DFT results

Q: What does r²SCAN+DMFT at 600 K with no U on the anions and a fixed double counting, paramagnetic, from the conductivity under 0.5 eV give for As₄Co₄K₃ (I4̄3m) (double counting: fixed, bands: r2scan, kelvin: 600, wavelength: 5000)?
A: The plasma energy from the DMFT conductivity integrated up to 0.5 eV is 2.97 eV.